Simulation summary

[ωB97X-D3(BJ)] gaseous CdI2⁻, doublet, anion of: cadmium diiodide: Cd-I distance (center to ligand) = 2.779 Å, I-Cd-I angle = 119 degrees
[HSE06 on r2SCAN geometries] amorphous oxide with a metal composition of In:Ga:Zn = 3:1:2, O atom (bonded to 3 In and 1 Zn; 3.77 Å from the defect) at an O vacancy (charge +2; the missing O was bonded to 4 In; nearest metals In at 2.0 Å, In at 2.3 Å, In at 2.4 Å, In at 2.4 Å and Ga at 3.3 Å) (remark: such values missed their lab check; a learned potential made the glass; includes a lasting rearrangement of the glass): quadrupole coupling C_Q of ¹⁷O = -2.46 MHz
[r2SCAN+rVV10] amorphous phase of InGaZnO4, one He atom, at the saddle point in the ring of 3 Ga, 2 In, 1 Zn and 6 O atoms forming one cell's bottleneck, centered 1.22 Å from the closest atom of the undeformed glass, with a closest contact of 2.02 Å between He and O (remark: a learned potential made the glass; bonds of the glass change): Bader charge of He = -0.04 e, largest displacement of an atom of the glass = 1.08 Å, strain energy of the glass = 0.73 eV, strain energy that stays once the gas is removed = 0.11 eV
[r2SCAN+rVV10] bare Co(0001) slab, reaction [C5H14NSi]* + CoCp2 → C5H5* + [C5H14NSi]Co(C5H5)* (CoCp2 = bis(cyclopentadienyl)cobalt) at a full inhibitor layer of (dimethylamino)trimethylsilane (bound by SiMe3(NMe2) → SiC5H14N* + ½ H2; 2.0 per nm²), simulation cell cross-section 1.47 nm² (remark: not checked against measurements; from a constrained structure, not a true saddle): transition-state energy (relative to the separated reactants) = 1.81 eV, activation barrier (from the adsorbed state) = 2.53 eV
[rev-vdW-DF2] ligand dissociation AlH2(N(CH3)3)* → AlH2* + N(CH3)3* on the Al/Rh-terminated (110) facet of RhAl (remark: this method puts whole depositions too far uphill): reaction energy (each species adsorbed separately) = 0.22 eV
[binary-encounter-Bethe (BEB) theory on Hartree-Fock orbitals with an ωB97M-V threshold] gaseous SnH3(NiPr2), name: (diisopropylamido)trihydridotin (remark: not checked against measurements): total electron-impact ionization cross section at 50 eV = 21.8 Å², total electron-impact ionization cross section at 70 eV = 23.0 Å², total electron-impact ionization cross section at 100 eV = 22.2 Å², total electron-impact ionization cross section at 200 eV = 17.4 Å², total electron-impact ionization cross section at 500 eV = 10.1 Å², total electron-impact ionization cross section at 1000 eV = 6.07 Å²
[rev-vdW-DF2 on r2SCAN+rVV10 geometries] a-Si:H with 10 at.% H (H12Si108 model), one CO2 molecule (remark: not checked against measurements; a learned potential made the glass; for the intact gas, which may also react with the glass): solution energy at the lowest site (from the free gas, negative if bound, median over 5 cells) = -0.03 eV
[a mean-field microkinetic model on RPBE//rev-vdW-DF2 (worse than guessing on published processes)] thermal ALD of CoSi2 on Si-terminated CoSi2(111) from Co(EtCp)2, then SiH2I2, doses: 10 Pa for 2 s then 100 Pa for 10 s, with 5 s purges (remark: this model missed its lab check; growth from the precursor alone may be false; the model has no sink for the precursor's carbon, so any that stays limits growth; no growth of CoSi2; that may be false, as this functional puts deposition too far uphill): net Co growth per cycle (100 °C) = 0.00 atoms/nm², net Si growth per cycle (100 °C) = 0.00 atoms/nm², net Co growth per cycle (200 °C) = 0.00 atoms/nm², net Si growth per cycle (200 °C) = 0.00 atoms/nm², net Co growth per cycle (300 °C) = 0.00 atoms/nm², net Si growth per cycle (300 °C) = 0.00 atoms/nm²